TlTaSe3 (Pnma) was studied in r²SCAN, where its total magnetic moment per atom equals 0.00 μ_B/atom.